Calculated properties

| Formula | Symmetry | Functional | Result |
|---|---|---|---|
| BaLa2Ga3 | P4/mmm | hybrid DFT (HSE06) | density of states within about 0.2 eV of the Fermi level 0.501 states/eV per atom; shear modulus (Hill average) 25.60 GPa; Young's modulus (Hill average) 63.97 GPa; elastic constant C11 61.63 GPa; elastic constant C12 35.77 GPa; elastic constant C13 29.86 GPa |
| AuSrSi | P6₃/mmc, No. 194 | hybrid DFT (HSE06) | density of states within about 0.2 eV of the Fermi level 0.579 states/eV per atom |